Simulation summary

r2SCAN predicts that ZnTeO4 [Pnc2] has an E_above_hull of 23 meV per atom, a cohesive energy Ec of 3.75 eV atom⁻¹, a volumetric mass density of 6.44 g cm⁻³ and a ΔEf with SOC of -1.220 eV atom⁻¹. r²SCAN+U predicts that K3NiPd2O6 [C2/m, no. 12] has an E_above_hull of 57 meV per atom and a volumetric mass density of 5.24 g cm⁻³.